Computed values

r²SCAN+rVV10 run on Cu (111), bare, reaction Hf(NEtMe)4 → C12H31HfN4* + H* (by C-H scission; Hf(NEtMe)4 = tetrakis(ethylmethylamido)hafnium) at a full inhibitor layer of acetylacetone (enol) (bound by Hacac → C5H7O2* + ½ H2; 2.7 per nm²), 1.48 nm² surface unit cell (remark: the inhibitors move aside, over an unknown barrier) finished: TS bond length of the reacting C–H pair = 2.02 angstrom, TS bond length of the reacting H–Cu pair = 1.80 angstrom, TS bond length of the reacting C–Cu pair = 3.32 angstrom